Simulation summary

formula & space group & case & theory & result \\
\hline
Mg5Zn4O9 & C2/m & - & r²SCAN & formation energy per atom -2.3 eV/atom \\
cadmium silicon phosphide & Pca2_1 & (010) face & r2SCAN+rVV10 & valence band maximum below the vacuum level 5.8 eV \\
Re5In3Tl2O20 & C2/c & - & r²SCAN & theoretical density 6.22 g/cm3; formation energy with respect to competing phases 116 meV per atom; atomization energy per atom 5.14 eV/atom \\
BaMgO2 & P3121 & ion: O, by: vacancy, directions: 1 & r2SCAN+U (on a learned potential's structures, which DFT didn't relax again where its forces were small, with any size correction from that potential's own relaxations) & O vacancy migration barrier along the lowest-energy path 1.06 eV \\
Al4Li20H7F25 & R3 & - & r²SCAN & shear elastic modulus 30 GPa; Young's modulus of elasticity 75 GPa \\
Cs5BC5 & C222_1 & ISPIN = 1 & r2SCAN+rVV10 & formation energy per atom -0.1 eV/atom \\
BeRu3 & R-3m & - & r²SCAN & average volume per atom 12 Å^3/atom \\
Tl2Nb2O7 & Fd-3m & - & HSE & calculated bandgap 0.0 eV \\
SrGe4O9 & P321 & - & r²SCAN & formation energy per atom -2.1 eV/atom \\
AlNaSe2 & I-42d & (101) face & r²SCAN & surface energy γ 0.5 J/m^2 \\
Zr6TaIn3C6Bi2 & P-3m1 & - & r2SCAN+rVV10 & average volume per atom 18 Å^3/atom \\
YLiH4 & I4_1/a & - & r²SCAN & formation energy per atom -0.6 eV/atom \\